Calculated properties

SnSi6C (space group No. 6), -2.25% (100) biaxial strain, out-of-plane dimension fixed by SOGGA -> computed band-gap energy 0.00 eV